Simulation summary

[HSE] cobalt(II,III) oxide (Fd3̄m, No. 227), at a pressure of 4.5 GPa (remark: doubtful: the step to a band edge, which was taken from another method's bands, may not hold here): calculated E_g = 3.03 eV
[HSE] Pb₄SSeTe₂ (R3m, No. 160), (0001)-plane biaxial strain: +3% (remark: doubtful: the step to a band edge, which was taken from another method's bands, may not hold here): calculated E_g = 0.56 eV
[GGA-PBEsol] Al₃GaN₄ (Cm, No. 8), (001)-plane biaxial strain: +2.4%: maximum first-shell Al–neighbour separation r_max = 1.933 Å, out-of-plane strain normal to (001) = -1.735 %
[WC] NiPd₄Pt₃Si₈ (Pm, No. 6), uniaxial strain ∥ [100]: -3%: calculated E_g = 0.00 eV
[WC] Pb2ZrTiO6 (R3m): effective mass of electrons = 0.96 m_0
[GGA-PBE] B2 AgSc (Pm-3m): single-crystal elastic constant C44 = 43.80 GPa, Poisson's ratio ν_H in the Hill approximation = 0.344, polycrystalline longitudinal elastic wave velocity v_l = 4.376 km s⁻¹, shear sound speed (polycrystalline) = 2.136 km s⁻¹, Debye temperature Θ_D from the average sound velocity = 262.1 K
[DFT-LDA] VBiSe₄ (P6̄m2, No. 187) (remark: doubtful: it includes the strain energy of another functional's geometry): ΔE_f = -0.25 eV atom⁻¹
[GGA-PBEsol] InCd₃ (Pm3̄m, No. 221): frequency of the lowest Γ-point optical mode (negative values denote imaginary frequencies) = 61.45 cm-1
[MACE-MPA-0 (machine-learned potential)] Ti₃O (P312, No. 149): ΔE_f = -1.46 eV atom⁻¹
[PET-OMat-S (machine-learned potential)] Nb₄AsP₃ (C2, No. 5), uniaxial strain ∥ [010]: +1.2%: mean atomic volume = 16.7 Å^3/atom
[SevenNet-0 (machine-learned potential)] Al₂TiLaO₆ (P4/mmm, No. 123): single-crystal elastic constant C44 = 74.18 GPa
[MACE-MPA-0 (machine-learned potential)] CuPtCo (P3m1, No. 156), (0001)-plane biaxial strain: -1.6%: mean atomic volume = 13.0 Å^3/atom